| Formula | System | Functional | Remark | Adiabatic ionization potential with rearrangement of the cation [eV] | Vertical EA [eV] | Adiabatic EA with the anion optimized to a complex of weakly interacting fragments [eV] | Anion VDE (anion is a weakly bound complex of fragments) [eV] |
|---|---|---|---|---|---|---|---|
| gaseous CHClBrI | name: bromochloroiodomethane | B2GP-PLYP-D3(BJ)//ωB97X-D3(BJ) | not checked against measurements | 9.50 | 0.29 | 1.46 | 3.36 |